First-principles data

crystal & case & method & remark & result \\
\hline
a free-standing (112) film of 8 cation layers cut from tetragonal (P42/nmc) Hf0.5Zr0.5O2 & indexed on a 3.6 × 3.6 × 5.2 Å cell, Hf and Zr in alternate planes, with 1 × (O replaced by NH) on each face per 37 Å² cell & r²SCAN+rVV10 & not checked against measurements; it may have no barrier to the lower form; sensitive to the arrangement of H; only metastable & mean cation Bader charge in cation layer 1 (counted from the face with the higher vacuum level) 2.58 e; mean cation Bader charge in cation layer 2 (counted from the face with the higher vacuum level) 2.65 e; mean cation Bader charge in cation layer 3 (counted from the face with the higher vacuum level) 2.69 e; mean cation Bader charge in cation layer 4 (counted from the face with the higher vacuum level) 2.67 e; mean cation Bader charge in cation layer 5 (counted from the face with the higher vacuum level) 2.68 e; mean cation Bader charge in cation layer 6 (counted from the face with the higher vacuum level) 2.66 e \\
Pca2_1 HfO$_{2}$ (001) slab in vacuum (6 cation layers) & clean slab at -3% equibiaxial strain, polar axis along [001], surfaces named for the initial (as-cut) polarization direction & r²SCAN+rVV10 & not checked against measurements; the film left that phase as it relaxed, and what it became depends on the search & mean cation Bader charge in cation layer 1 (counted from the polarization's positive face) 2.58 e; mean cation Bader charge in cation layer 2 (counted from the polarization's positive face) 2.65 e; mean cation Bader charge in cation layer 3 (counted from the polarization's positive face) 2.65 e; mean cation Bader charge in cation layer 4 (counted from the polarization's positive face) 2.65 e; mean cation Bader charge in cation layer 5 (counted from the polarization's positive face) 2.65 e; mean cation Bader charge in cation layer 6 (counted from the polarization's positive face) 2.58 e \\
Pca2_1 ZrO$_{2}$ (011) slab in vacuum (8 cation layers) & c-axis polarization, 1 HF added to each side of the slab, in-plane cell area 38 Å² & r²SCAN+rVV10 & not checked against measurements; it may have no barrier to the lower form; only metastable & mean cation Bader charge in cation layer 1 (counted from the polarization's positive face) 2.65 e; mean cation Bader charge in cation layer 2 (counted from the polarization's positive face) 2.68 e; mean cation Bader charge in cation layer 3 (counted from the polarization's positive face) 2.67 e; mean cation Bader charge in cation layer 4 (counted from the polarization's positive face) 2.68 e; mean cation Bader charge in cation layer 5 (counted from the polarization's positive face) 2.68 e; mean cation Bader charge in cation layer 6 (counted from the polarization's positive face) 2.68 e \\